Computed values

Ga2Al3NAs4 (#119)
functional: PET-OMat-S (machine-learned potential)
bulk modulus: 76 GPa

TiTaVSi6 (#3)
functional: MACE-MPA-0 (machine-learned potential)
bulk modulus: 197 GPa

c-boron monophosphide
functional: PET-OMAD-S+D3(BJ) (machine-learned potential)
bulk modulus: 166 GPa
measured: bulk modulus = 173 GPa

cassiterite (stannic oxide), relaxed from the Pnnm structure
functional: MACE-MPA-0 (machine-learned potential)
bulk modulus: 174 GPa
measured: bulk modulus = 203 GPa (polycrystal, 293 K, adiabatic)

YScAl2O6 (P21/c)
functional: SevenNet-l3i5 (machine-learned potential)
bulk modulus: 134 GPa

SiGe (#194)
functional: PET-OMat-S (machine-learned potential)
remark: doubtful: it relaxed to a cell whose proportions differ from the given one's by over 8%
bulk modulus: 59 GPa

zinc silicon nitride (#166)
functional: optB88-vdW
bulk modulus: 216 GPa

Hf3N4 (Fd-3m)
functional: vdW-DF-cx
bulk modulus: 235 GPa
measured: Hf3N4 (cubic Th3P4 type, I-43d): bulk modulus = 250 GPa (approximate, preliminary, pressure derivative fixed at 4)